Simulation summary

antipolar Pbca Hf0.5Zr0.5O2 (001) slab in vacuum (5 cation layers), indexed with a = 10.0 Å, b = 5.2 Å, c = 5.1 Å, alternating Hf/Zr layers, no adsorbates; r²SCAN+rVV10 (remark: this method missed its lab check); expansion (+) or contraction (−) of the 1–2 cation layer spacing relative to bulk (numbering starts at the outermost layer, both faces averaged): -1.6 %; expansion (+) or contraction (−) of the 2–3 cation layer spacing relative to bulk (numbering starts at the outermost layer, both faces averaged): 0.0 %
unsupported 5-cation-layer HfO2 (111) slab cleaved from the cubic Fm-3m phase, at -3% biaxial strain, bare, held to its symmetry; r²SCAN+rVV10 (remark: this method missed its lab check; keeps its phase only while its symmetry is held); expansion (+) or contraction (−) of the 1–2 cation layer spacing relative to bulk (numbering starts at the outermost layer, both faces averaged): -1.4 %; expansion (+) or contraction (−) of the 2–3 cation layer spacing relative to bulk (numbering starts at the outermost layer, both faces averaged): 0.2 %
freestanding ZrO2 membrane with (110) faces and 8 cation layers, derived from the monoclinic P21/c polymorph, Cl substituted for O at 2 Cl per O, 1 O replaced per 39 Å² on each face; r²SCAN+rVV10 (remark: not checked against measurements); expansion (+) or contraction (−) of the 1–2 cation layer spacing relative to bulk (numbering starts at the outermost layer, both faces averaged): -4.1 %; expansion (+) or contraction (−) of the 2–3 cation layer spacing relative to bulk (numbering starts at the outermost layer, both faces averaged): 1.9 %; expansion (+) or contraction (−) of the 3–4 cation layer spacing relative to bulk (numbering starts at the outermost layer, both faces averaged): -0.8 %; expansion (+) or contraction (−) of the 4–5 cation layer spacing relative to bulk (numbering starts at the outermost layer, both faces averaged): 0.7 %